Calculated properties

PW6B95-D3(BJ)//ωB97X-D3(BJ) run on reactant complex of the gas-phase protolysis Rh(C2H4)2(acac) + HCOOH → Rh(C2H4)2(HCOO) + Hacac, singlet; Hacac: acetylacetone (enol), acac: acetylacetonate (remark: not checked against measurements) finished: enthalpy at 298 K relative to the separated reactants = -34.2 kJ/mol
HSE run on rutile tin dioxide in P42/mnm, Va_{Sn} center, charge -3, spin 1/2, about C1 symmetry, nucleus: Sn with 6 O at 2.04 to 2.08 Å, 3.97 Å from the atom with the most spin (remark: the isotropic part lacks core polarization) finished: isotropic ¹¹⁹Sn hyperfine coupling a = 20.9 MHz, axial ¹¹⁹Sn hyperfine coupling b (A∥ = a + 2b) = -0.32 MHz
HSE06-D3(BJ)//r2SCAN+rVV10 run on CuCl2 (bulk) in C2/m, etch reaction CuCl2(s) + HI(g) → CuClI(g) + HCl(g) (remark: only r2SCAN+rVV10 has a lab check's verdict) finished: overall reaction energy per atom removed = 1.70 eV
detailed balance with unit sticking on optB88-vdW//rev-vdW-DF2 run on Al(acac)I2 adsorbed on Al/Ir-terminated IrAl(110), acac: acetylacetonate (remark: the same calculation in rev-vdW-DF2 missed its lab check on binding energies; some starts fell apart, so it may be short-lived) finished: log10 of the desorption rate constant in s⁻¹ (200 °C) = -3.7, log10 of the desorption rate constant in s⁻¹ (300 °C) = 0.5, log10 of the desorption rate constant in s⁻¹ (400 °C) = 3.5
HSE run on wurtzite AlN in P63mc, interstitial H next to interstitial N, charge +1, spin 1/2, about C1 symmetry, nucleus: Al with 4 N at 1.84 to 1.88 Å, 1.86 Å from the atom with the most spin finished: quadrupole coupling eQVzz/h of ²⁷Al = 7.92 MHz, field-gradient asymmetry η = 0.72, net spin on the atom (in its Voronoi cell) = -0.002 electrons, net s spin on the atom (in its PAW sphere) = -0.003 electrons, net p spin on the atom (in its PAW sphere) = -0.005 electrons, net d spin on the atom (in its PAW sphere) = 0.002 electrons
GGA-PBEsol run on C11b MoSi2(110) / C54 TiSi2(001) junction, listed from the bottom up, strained by up to 2.8%, close-packed rows parallel, with a the shortest axis and c the longest (remark: the same calculation in r2SCAN missed its lab check; an idealized interface) finished: work of adhesion (between the lower MoSi2 and the upper TiSi2) = 4.44 J/m²
ωB97M-V/SMD//B3LYP-D4 with 12 explicit outer waters plus a DLPNO-CCSD(T) correction found without them run on the aqueous equilibrium [Cu(H2O)4]⁺ + CH2N5⁻ ⇌ [Cu(CH2N5)(H2O)] + 3 H2O, ligand, in any protonation state: 5-aminotetrazolate (remark: the same calculation in ωB97M-V/SMD missed its lab check; the method's mean absolute error on like measurements is 2.3 log units) finished: log10 of the binding constant at 25 °C = 9.7
RPBE run on O diffusion along the coincidence interface of Cu(111) with bcc Ta(110), 14:10 coincidence cell, rotation angle 10.2°, Ta strained by 3.1% and -2.7% (remark: the same calculation in r2SCAN missed its lab check; an idealized interface) finished: migration barrier of the interstitial O (along [-101]) = 1.53 eV, migration barrier of the interstitial O (along [1-21]) = 1.53 eV
HSE run on hafnon (hafnium silicate), Va_{O} center, charge -1, spin 1/2, about Cs symmetry, nucleus: O with 1 Si at 1.63 Å and 2 Hf at 2.11 to 2.22 Å, 2.22 Å from the atom with the most spin (remark: this charge is never the stable one) finished: net p spin on the atom (in its PAW sphere) = 0.001 electrons
HSE run on Na_In defect in a free-standing InSe monolayer (remark: the same atoms are lower as another defect; a lower bound, as the guest's own compounds aren't counted; not checked against measurements) finished: formation energy when neutral (In-rich, with Na from bcc Na) = 0.91 eV, formation energy when neutral (Se-rich, with Na from bcc Na) = -0.38 eV
PBEsol on rescaled r2SCAN geometries (VASP) run on silicon carbide (SiC) in P63mc, Hf on Si's site at the double Shockley stacking fault (6,2) on (0001), polytype: 4H, Zhdanov order: towards the Si face, charge: 0, reference: same defect at the cubic site in bulk (remark: not checked against measurements) finished: site energy (0.9 Å from the fault's middle towards the anion face, in cubic stacking) = 0.156 eV, site energy (1.6 Å from the fault's middle towards the cation face, in cubic stacking) = 0.156 eV, site energy (4.1 Å from the fault's middle towards the cation face, in cubic stacking) = 0.152 eV
r²SCAN run on amorphous In-Ga-Zn-O (In:Ga:Zn = 2:3:1), Zn atom (bonded to 4 O; 3.48 Å from the defect) at an O vacancy (charge +2; the missing O was bonded to 1 In, 1 Ga and 1 Zn; nearest metals In at 2.8 Å, Zn at 2.9 Å, Ga at 3.1 Å, In at 3.3 Å and Ga at 3.5 Å) (remark: such values missed their lab check; a learned potential made the glass; includes a lasting rearrangement of the glass) finished: quadrupole coupling C_Q of ⁶⁷Zn = 20.5 MHz, field-gradient asymmetry η = 0.43
r2SCAN+rVV10 run on anatase polymorph of TiO2 with 1 Bi and 1 Ta incorporated substitutionally at Ti sites for every 8 formula units, most favorable arrangement found, P1 symmetry, no external stress (remark: not checked against measurements) finished: shortest lattice constant = 3.779 Å, middle lattice constant = 3.835 Å, longest lattice constant = 10.325 Å, volume per formula unit = 37.40 Å³, largest displacement from an ideal site = 0.70 Å
GGA-PBEsol run on wurtzite-type GaN with scandium substituted on 25% of the cation sites, biaxially strained (+2%) (0001) film, single Ga36Sc12N48 SQS, coherent polarization reversal through the layered hexagonal phase (remark: not checked against measurements) finished: switching barrier = 262.9 meV per formula unit, energy of the reversed state relative to the start, with the dopants left in place = 2.1 meV per formula unit
harmonic transition-state theory on optB88-vdW//rev-vdW-DF2 run on Ru(acac)3(ad) + O(ad) → Ru(CH3C(O)CHC(CH2)O)(acac)2(ad) + OH(ad) at the ruthenium (0001) surface, acac: acetylacetonate (remark: the same calculation in rev-vdW-DF2 missed its lab check on barriers; an adsorbed state has a lower form, perhaps behind a barrier; the barrier may be too low, as DFT didn't follow the whole path) finished: log10 of the forward rate constant in s⁻¹ (200 °C, per site at unit coverages) = 1.9, log10 of the forward rate constant in s⁻¹ (300 °C, per site at unit coverages) = 3.7, log10 of the forward rate constant in s⁻¹ (400 °C, per site at unit coverages) = 5.1
RPBE on rescaled r2SCAN geometries run on ruthenium aluminide (RuAl) in Pm-3m, free-standing 1.9 nm thick (110) film, 9 atomic planes, ordered array of 7.9 H adatoms per nm² on the upper surface, at 300 K, current flow in the [1-10] direction (remark: not checked against measurements; a slightly lower magnetic state may exist) finished: ballistic conductance per width = 20.6 G₀/nm, ballistic conductance per cross-sectional area = 0.830 ×10¹⁵ S/m², ratio to the bulk's ballistic conductance per area = 0.625, ratio to the bulk's conductivity (at the same constant relaxation time) = 0.514
HSE run on β-Si3N4 in P63/m, vacancy of Si next to interstitial H, in its lowest form at each charge (remark: not checked against measurements) finished: relaxation volume (charge -3, Fermi level at the valence band top) = 5.1 Å³, relaxation volume (charge -3, Fermi level at the conduction band bottom) = -1.5 Å³, slope of the formation energy with tensile biaxial strain in the (001) plane (charge -3, Fermi level at the valence band top) = -70 meV/%, slope of the formation energy with tensile strain under uniaxial stress along [100] (charge -3, Fermi level at the valence band top, minimum over orientations) = -45 meV/%, slope of the formation energy with tensile strain under uniaxial stress along [100] (charge -3, Fermi level at the valence band top, maximum over orientations) = 30 meV/%
LDA on PBEsol geometries run on scandium trialuminide (Al3Sc) in Pm-3m, randomly placed interstitial H atoms, defect-to-lattice-site ratio 2.9:100, initialized at the site selected by a machine-learned force field (remark: the interstitials may not be on their most stable site) finished: density of states at the Fermi level = 0.33 states/(eV atom)
LAK ΔSCF on r2SCAN geometries run on amorphous Al2O3 capacitor with W(110) electrodes and 6.2 excess O atoms per nm², O atom (bonded to 4 Al at 1.77 to 2.22 Å; 5.4 Å into the amorphous Al2O3 from the electrode's outer plane) in a stack (remark: atoms' shifts narrowly missed their lab check; one small model of the interface; the stack has a lower, rebuilt form; the shift's zero is unsure by a few tenths of an eV) finished: core-level O 1s binding-energy shift (relative to the mean line 3 to 5.5 Å from the metal in the amorphous Al2O3) = -0.13 eV
DD-r2SCAN run on c-silicon, Cl_{i}-Va_{Si} complex, lowest-energy configuration for each charge state (remark: the spin is unsure) finished: transition level above valence band (+1/0) = 0.65 eV, pressure coefficient of the transition level's height above the valence band (+1/0) = 9 meV/GPa, pressure coefficient of the transition level's depth below the conduction band (+1/0) = -26 meV/GPa
LDA run on wurtzite AlN with Gd on 8.33% of the cation sites, (0001) film at 0% biaxial strain, one quasi-random Al44Gd4N48 cell (remark: not checked against measurements) finished: lattice constant a = 3.151 Å, lattice constant c = 4.999 Å
r2SCAN-D4//ωB97X-D3(BJ) run on gas-phase reaction e + C2HCl3 → CHCl⁺ + CCl2 + 2e, parent molecule: trichloroethylene finished: thermochemical threshold energy at 0 K = 14.78 eV
LAK run on Zr5NiSb3 in P63/mcm, cell and coordinates from the r²SCAN meta-GGA finished: ballistic conductance per area (across the (0001) plane) = 0.585 ×10¹⁵ S/m², ballistic conductance per area (across the (10-10) plane) = 0.272 ×10¹⁵ S/m², ballistic conductance per area (across the (11-20) plane) = 0.273 ×10¹⁵ S/m², ballistic conductance per area (across the (10-11) plane) = 0.501 ×10¹⁵ S/m²
CCSD(T)//ωB97X-D3(BJ) run on gas-phase dissociative ionization e⁻ + borazine → H5B3N3 (SMILES [B]1NBNBN1) + H⁺ + 2 e⁻ (remark: not checked against measurements) finished: thermochemical threshold energy at 0 K = 18.20 eV
r2SCAN on r2SCAN+rVV10 geometries run on bare Rh(111) slab, N atom (bonded to 3 Rh of the surface) of reacted NF3 (split into N (on Rh) and 3 × F (on Rh)), coverage 1.01 × 10¹⁴ cm⁻² (remark: other products may be lower) finished: Bader charge of N (ground state) = -0.65 e, Bader charge of N (with the core hole, counting its charge) = -0.77 e, adsorbate's gain of Bader electrons with the core hole (which overstates the charge transfer) = 1.13
LDA run on wurtzite-structure Al0.67Sc0.33N containing 8.33 at.% magnesium and 8.33 at.% silicon relative to total cations, 0 GPa, Al24Sc16Si4Mg4N48 quasirandom supercell, single configuration (remark: the same calculation in r2SCAN+rVV10 missed its lab check) finished: electromechanical coupling kt² = 31.5 %
transition-state theory on r2SCAN-D4//PBE0-D3(BJ) run on gas-phase reaction As(NMe2)3 + HF → AsF(NMe2)2 + HNMe2 (remark: not checked against measurements; the reactants first form a complex; the barrier from the reactants' complex may be much higher) finished: log10 of the rate per molecule in s⁻¹ under 100 Pa of the co-reactant (200 °C) = 3.8, log10 of the rate per molecule in s⁻¹ under 100 Pa of the co-reactant (300 °C) = 3.6, log10 of the rate per molecule in s⁻¹ under 100 Pa of the co-reactant (400 °C) = 3.4
HSE run on α-quartz silica in P3221, F_{O}-C_{Si} complex, lowest-energy configuration for each charge state (remark: the supercell may bias an open shell's anisotropy; not checked against measurements) finished: slope of the formation energy with tensile biaxial strain in the (001) plane (charge 0) = -1 meV/%, slope of the formation energy with tensile strain under uniaxial stress along [100] (charge 0, minimum over orientations) = -22 meV/%, slope of the formation energy with tensile strain under uniaxial stress along [100] (charge 0, maximum over orientations) = 23 meV/%
HSE06 on r2SCAN geometries run on amorphous In-Ga-Zn-O (In:Ga:Zn = 1:1:2), O atom (bonded to 1 Ga and 2 Zn at 1.80 to 1.96 Å), defect-free quenched configuration #2 (remark: such values missed their lab check; a learned potential made the glass; the sign means little, as η is near 1) finished: quadrupole coupling C_Q of ¹⁷O = 4.61 MHz
r2SCAN+rVV10 run on (010) surface of β-Ga2O3, hydroxylated with 5.8 terminal and 5.8 bridging OH groups per nm², following replacement of 8.7 of these groups per nm² with fluorine atoms, 1.37 nm² supercell (remark: a rebuilt layer, which a real surface needn't reach) finished: shift of the vacuum level from the unmodified surface (against the potential deep in the slab) = 1.70 eV
r²SCAN run on amorphous indium gallium oxide with an atomic In:Ga ratio of 1:1, Ga atom (with a share of the trapped electrons; neighbours O at 1.84, 1.94 and 2.07 Å; nearest metal Ga at 2.45 Å; 1.44 Å from the defect) at an O vacancy (charge 0; the missing O was bonded to 1 In and 2 Ga; nearest metals Ga at 1.4 Å, Ga at 1.6 Å, In at 2.6 Å, In at 3.8 Å and In at 3.9 Å) (remark: not checked against measurements; a learned potential made the glass; with the core hole its sign may differ) finished: initial-state Ga 1s binding-energy shift (relative to its element's mean in the defect-free film) = 0.30 eV, initial-state Ga 1s binding-energy shift (relative to the same atom without the defect) = 0.20 eV
RPBE-D3//r2SCAN+rVV10 run on W(CO)6 on the fluorinated (001) surface of monoclinic HfO2 carrying 7.6 bridging F atoms per nm², molecularly adsorbed at 0.95 per nm² (remark: not checked against measurements; one of several forms of this termination; the surface is metastable, as it has a lower form) finished: adsorption energy (negative if bound) = -0.57 eV